PBEsol predicts that La4Pb2O (I4/mmm) (-1.2% uniaxial strain along [100]) has a DOS within ~0.2 eV of E_F of 1.204 states/eV per atom, an elastic strain energy of 1.382 meV/atom and a σ_uniaxial (tensile > 0) of -0.997 GPa.